Simulation summary

With RPBE-D3//r2SCAN+rVV10, we obtain for benzene adsorbed on Si(100)-(2×1), with one Cl on each dimer atom (not dissociated, surface concentration 0.85E14 cm-2) (remark: not checked against measurements) an adsorption energy (negative if bound) of -0.27 eV.
With ωB97M-V/SMD//B3LYP-D4 with no outer waters, we obtain for the [Al(C2H6O7P2)(H2O)5]⁺ cation in water (octahedral, singlet, ligand bound by 1 phosphoryl O, protonated at alcohol O and phosphoryl O ×2; ligand, in any protonation state: 1-hydroxyethane-1,1-diphosphonate) an intrinsic atomic orbital charge on Al of 1.51 e, an intrinsic atomic orbital charge on the 1-hydroxyethane-1,1-diphosphonate ligand of -1.38 e, a mean intrinsic atomic orbital charge per water ligand of 0.17 e and an intrinsic atomic orbital charge on the most positive H of 0.454 e.
With r2SCAN+rVV10, we obtain for the reaction HfCp(NMe2)3 → Hf(NMe2)3* + C5H5* (HfCp(NMe2)3 = (cyclopentadienyl)tris(dimethylamido)hafnium) on W (110), bare (simulation cell cross-section 1.13 nm²) (remark: this method missed its lab check on barriers; a higher saddle may lie on the way; crowded by its periodic images; the adsorbed molecule has a nearly broken bond; the saddle may be that of another motion) an activation barrier (from the adsorbed state) of 1.39 eV.
With transition-state theory on r2SCAN+rVV10, we obtain for the reaction Ru(tmm)(CO)3 → Ru(tmm)(CO)2* + CO (Ru(tmm)(CO)3 = tricarbonyl(trimethylenemethane)ruthenium) at a full inhibitor layer of (dimethylamino)trimethylsilane (bound by SiMe3(NMe2) + H* → SiC3H9* + C2H7N; 2.0 per nm²), less one molecule per cell, on β-Si3N4(0001) with 6.0 OH and 6.0 NH per nm² (1.50 nm² cell, gas at 10 Pa) (remark: not checked against measurements; the slab has a lower form; with estimated vibrations) a Arrhenius activation energy of desorption of the gaseous product (250 °C) of 0.13 eV, a log10 of the prefactor of desorption of the gaseous product in s⁻¹ (250 °C) of 13.5 and a log10 of the rate constant of desorption of the gaseous product in s⁻¹ (250 °C) of 12.2.
Calculations on delta-Ni5Ga3 ((001)-oriented top face, current direction [110], single-crystalline, specularity p = 0, a axis shorter than b) with r2SCAN + a Boltzmann size-effect model (remark: not checked against measurements; its bulk resistivity comes from a calculation that missed its lab check) yield a square-wire resistivity at 295 K (5 nm wide) of 39.0 μΩ cm, a square-wire resistivity at 295 K (10 nm wide) of 26.4 μΩ cm and a square-wire resistivity at 295 K (20 nm wide) of 20.1 μΩ cm.
With B2GP-PLYP-D3(BJ)//ωB97X-D3(BJ), we obtain for the gas-phase dissociative electron attachment e⁻ + IrCp(CO)(PF3) → IrCp(PF3)⁻ + CO (remark: not checked against measurements) a thermochemical threshold energy at 0 K of 1.40 eV.
With ωB97M-V//ωB97X-D3(BJ), we obtain for the gas-phase dissociation Zr(CH2SiMe3)Cl3⁺ (rearranged) → ZrCl3 + CH2SiMe3⁺ (rearranged) (remark: not checked against measurements) a dissociation energy at 0 K of 0.60 eV.
With optB88-vdW//rev-vdW-DF2, we obtain for cleavage of oxygen from surface-bound CH3C(O)CHC(CH2)O, with CH3CCHC(CH2)O and O both staying adsorbed, on θ-CuAl2(001) terminated by aluminum (remark: the same calculation in rev-vdW-DF2 missed its lab check) an activation barrier from the adsorbed reactant of 0.19 eV.